Bi1 S3 Ti1 (Pnma) by r2SCAN+rVV10 => bulk modulus 45 GPa